Computed values

GW (G0W0@PBE) gives HfSnO4 (Cmmm) (under uniaxial strain of +2.4% in the [001] direction) a calculated direct band gap of 3.846 eV. DFT (r2SCAN) predicts that HfSnS4 (P-3m1) (biaxially strained by +0.8% in the (0001) plane) has a calculated direct band gap of 2.003 eV. HSEsol predicts that a 2D sheet of BiSbSeTe2 (in-plane ε_xx = ε_yy = +1%) has a calculated direct band gap of 1.356 eV. MS2 predicts that Pb4Sn3Te7 (C2/m) has a calculated direct band gap of 0.336 eV.